{"compound": "orthorhombic IrSi", "space_group": "Pnma", "system": "vacancy-mediated beryllium diffusion, substitutional on the Si site, paired with a Si vacancy, b < a < c setting", "method": "optB86b-vdW on r2SCAN geometries", "remark": "not checked against measurements; activation energies built on it missed their lab check", "Em along [010] [eV]": 0.81, "upper bound on the barrier to 3D long-range migration, Em [eV]": 1.45, "highest saddle-point energy for solute jumps, relative to the most stable solute–vacancy pair [eV]": 0.75}
{"compound": "hexagonal NbB2", "space_group": "P6/mmm", "system": "vacancy-mediated yttrium diffusion, substitutional on the Nb site, paired with V_Nb", "method": "PBEsol on r2SCAN geometries", "remark": "not checked against measurements; activation energies built on it missed their lab check", "migration energy in the (001) plane [eV]": 6.33, "upper bound on the barrier to 3D long-range migration, Em [eV]": 10.05, "highest saddle-point energy for solute jumps, relative to the most stable solute–vacancy pair [eV]": 5.54}
{"compound": "diffusion of the B interstitial or interstitialcy along the Σ19 (331)[1-10] symmetric tilt grain boundary in diamond-cubic Si", "system": "with charge 0", "method": "DFT (PBEsol)", "remark": "not checked against measurements; a filled level lies in the conduction band, so the defect's own charge may not be the cell's", "activation energy for migration along [11-6] [eV]": 1.37, "minimum migration barrier over directions, relative to the bulk value [eV]": 0.20, "migration barrier in the easiest direction minus the bulk's, plus the segregation energy [eV]": -0.34}
{"compound": "diffusion of the pair of substitutional Mo and a vacancy on Si sites along the (110) twin boundary in MnP-type NiSi", "method": "DFT (PBEsol)", "remark": "not checked against measurements; a path might leave an antisite behind", "activation energy for migration along [001] [eV]": 2.02, "activation energy for migration along [1-10] [eV]": 2.02, "minimum migration barrier over directions, relative to the bulk value [eV]": 0.65, "migration barrier in the easiest direction minus the bulk's, plus the segregation energy [eV]": -1.19}
{"compound": "hexagonal MoC", "space_group": "P-6m2", "system": "vacancy-mediated tungsten diffusion, substitutional on the Mo site, paired with V_Mo", "method": "RPBE on r2SCAN geometries", "remark": "not checked against measurements; activation energies built on it missed their lab check", "migration energy in the (001) plane [eV]": 3.30, "upper bound on the barrier to 3D long-range migration, Em [eV]": 3.31, "highest saddle-point energy for solute jumps, relative to the most stable solute–vacancy pair [eV]": 3.30}
{"compound": "tetragonal IrO2", "space_group": "P42/mnm", "system": "vacancy-mediated zinc diffusion, substitutional on the Ir site, paired with V_Ir", "method": "r2SCAN meta-GGA", "remark": "not checked against measurements; a structure wasn't relaxed in its final electronic state; activation energies built on it missed their lab check", "Em along [1-10] [eV]": 4.24, "upper-bound migration barrier for diffusion in the (110) plane [eV]": 4.83, "upper bound on the barrier to 3D long-range migration, Em [eV]": 5.09, "highest saddle-point energy for solute jumps, relative to the most stable solute–vacancy pair [eV]": 2.20}
{"compound": "α-quartz GeO2", "space_group": "P3121", "system": "Br migration by the interstitial mechanism, path: the lowest for long-range travel along one line, charge +1", "method": "DFT (PBEsol)", "remark": "not checked against measurements", "migration energy [eV]": 0.95, "pressure derivative of the migration barrier, dE_m/dP [Å³]": 7.0, "strain derivative of the migration barrier for biaxial strain in the (001) plane (tensile positive) [meV/%]": -33, "(∂Em/∂ε)_min over orientations, uniaxial stress along [100], tension positive [meV/%]": -49, "maximum strain derivative of the migration barrier over orientations, uniaxial stress along [100] (tensile strain positive) [meV/%]": 15}
{"compound": "ZrSi2", "space_group": "Cmcm", "system": "Co migration by the vacancy mechanism, on Si's site, paired with a vacancy of Si, axes c < a < b", "method": "RPBE on r2SCAN geometries", "remark": "not checked against measurements; activation energies built on it missed their lab check", "Em along [001] [eV]": 1.96, "upper-bound migration barrier for diffusion in the (010) plane [eV]": 2.15, "upper bound on the barrier to 3D long-range migration, Em [eV]": 2.26, "highest saddle-point energy for solute jumps, relative to the most stable solute–vacancy pair [eV]": 1.96}
{"compound": "cubic Y2O3", "space_group": "Ia-3", "system": "Hf migration by the interstitial mechanism, path: the lowest for long-range travel, charge +2", "method": "DFT (PBEsol)", "remark": "not checked against measurements", "migration energy [eV]": 2.02, "pressure derivative of the migration barrier, dE_m/dP [Å³]": 5.2, "dE_m/dε for in-plane biaxial strain, (001) plane (ε > 0 in tension, min. over orientations) [meV/%]": -173, "strain derivative of the migration barrier for biaxial strain in the (001) plane (tensile positive), maximum over orientations [meV/%]": 59, "(∂Em/∂ε)_min over orientations, uniaxial stress along [110], tension positive [meV/%]": -153, "maximum strain derivative of the migration barrier over orientations, uniaxial stress along [110] (tensile strain positive) [meV/%]": 97}
{"compound": "hexagonal MoP", "space_group": "P-6m2", "system": "vacancy-mediated vanadium diffusion, substitutional on the Mo site, paired with V_Mo", "method": "r2SCAN meta-GGA", "remark": "not checked against measurements; activation energies built on it missed their lab check", "migration energy in the (001) plane [eV]": 3.99, "upper bound on the barrier to 3D long-range migration, Em [eV]": 5.33, "highest saddle-point energy for solute jumps, relative to the most stable solute–vacancy pair [eV]": 2.80}
{"compound": "TiN", "space_group": "Fm-3m", "system": "Rh migration by the vacancy mechanism, on N's site, paired with a vacancy of N", "method": "r2SCAN meta-GGA", "remark": "not checked against measurements; activation energies built on it missed their lab check", "barrier to long-range 3D migration [eV]": 3.42, "highest saddle-point energy for solute jumps, relative to the most stable solute–vacancy pair [eV]": 1.08}
{"compound": "Os", "space_group": "P63/mmc", "system": "Mg migration by the vacancy mechanism, on Os's site, paired with a vacancy of Os", "method": "PBEsol on r2SCAN geometries", "remark": "not checked against measurements", "migration energy in the (001) plane [eV]": 3.26, "upper bound on the barrier to 3D long-range migration, Em [eV]": 3.36, "highest saddle-point energy for solute jumps, relative to the most stable solute–vacancy pair [eV]": 1.05, "solute–vacancy binding enthalpy at 0 K (positive when the pair is bound) [eV]": 0.41}
{"compound": "cubic NbC", "space_group": "Fm-3m", "system": "vacancy-mediated titanium diffusion, substitutional on the Nb site, paired with V_Nb", "method": "r2SCAN meta-GGA", "remark": "not checked against measurements; activation energies built on it missed their lab check", "barrier to long-range 3D migration [eV]": 4.94, "highest saddle-point energy for solute jumps, relative to the most stable solute–vacancy pair [eV]": 4.34}
{"compound": "tetragonal Nb4N3", "space_group": "I4/mmm", "system": "Na(i) diffusion", "method": "RPBE on r2SCAN geometries", "remark": "not checked against measurements", "migration energy in the (001) plane [eV]": 2.39, "upper bound on the barrier to 3D long-range migration, Em [eV]": 3.10, "solution energy at the highest saddle point, relative to bulk Na [eV]": 9.90}
{"compound": "diffusion of the pair of substitutional Zr and a vacancy on Si sites along the (211) twin boundary in C11b WSi2", "method": "r2SCAN meta-GGA", "remark": "not checked against measurements", "activation energy for migration along [1-20] [eV]": 3.93, "activation energy for migration along [21-5] [eV]": 3.93, "minimum migration barrier over directions, relative to the bulk value [eV]": 2.17}
{"compound": "hexagonal Ti2AlC", "space_group": "P63/mmc", "system": "Mg(i) diffusion", "method": "r2SCAN meta-GGA", "remark": "not checked against measurements", "migration energy in the (001) plane [eV]": 0.23, "upper bound on the barrier to 3D long-range migration, Em [eV]": 7.44, "solution energy at the highest saddle point, relative to bulk Mg [eV]": 2.14}
{"compound": "cubic TaC", "space_group": "Fm-3m", "system": "Os(i) diffusion", "method": "r2SCAN meta-GGA", "remark": "not checked against measurements", "barrier to long-range 3D migration [eV]": 1.32, "solution energy at the highest saddle point, relative to bulk Os [eV]": 11.43}
{"compound": "tetragonal W2N", "space_group": "I41/amd", "system": "Pd(i) diffusion", "method": "PBEsol on r2SCAN geometries", "remark": "not checked against measurements; the host's order may not be its lowest; a lower, disordered structure isn't counted", "migration energy in the (001) plane [eV]": 2.53, "barrier to long-range 3D migration [eV]": 2.70, "solution energy at the highest saddle point, relative to bulk Pd [eV]": 7.77}
{"compound": "hexagonal TaSi2", "space_group": "P6222", "system": "vacancy-mediated tin diffusion, substitutional on the Si site, paired with V_Si", "method": "PBEsol on r2SCAN geometries", "remark": "not checked against measurements; activation energies built on it missed their lab check", "Em along [1-10] [eV]": 1.02, "upper bound on the barrier to 3D long-range migration, Em [eV]": 1.15, "highest saddle-point energy for solute jumps, relative to the most stable solute–vacancy pair [eV]": 0.68}
{"compound": "diffusion of the pair of substitutional Mg and a vacancy on Al sites in bulk Al3Sc", "method": "RPBE", "remark": "the same calculation in r2SCAN missed its lab check", "Em [eV]": 0.95}
{"compound": "tetragonal Ta4N3", "space_group": "I4/mmm", "system": "Ti(i) diffusion, rock-salt (B1) derivative with ordered vacancies", "method": "PBEsol on r2SCAN geometries", "remark": "not checked against measurements", "migration energy in the (001) plane [eV]": 2.59, "barrier to long-range 3D migration [eV]": 2.83, "solution energy at the highest saddle point, relative to bulk Ti [eV]": 9.21}
{"compound": "cubic IrAl", "space_group": "Pm-3m", "system": "vacancy-mediated tantalum diffusion, substitutional on the Al site, paired with V_Al", "method": "optB86b-vdW on r2SCAN geometries", "remark": "not checked against measurements; activation energies built on it missed their lab check", "barrier to long-range 3D migration [eV]": 3.70, "highest saddle-point energy for solute jumps, relative to the most stable solute–vacancy pair [eV]": 3.70}
{"compound": "Ag", "space_group": "Fm-3m", "system": "Al migration by the vacancy mechanism, path: the lowest for long-range travel, on Ag's site, paired with a vacancy of Ag", "method": "RPBE", "migration energy [eV]": 0.42}
{"compound": "diffusion of the pair of substitutional Ti and a vacancy on Ni sites along the Σ5 (210)[001] symmetric tilt grain boundary in CsCl-type NiAl", "method": "r2SCAN meta-GGA", "remark": "not checked against measurements; the defect's lowest form includes an antisite, and might come apart; a path might leave an antisite behind; a lower path may exist", "activation energy for migration along [001] [eV]": 2.28, "activation energy for migration along [1-20] [eV]": 3.10, "minimum migration barrier over directions, relative to the bulk value [eV]": -0.59, "migration barrier in the easiest direction minus the bulk's, plus the segregation energy [eV]": -2.05}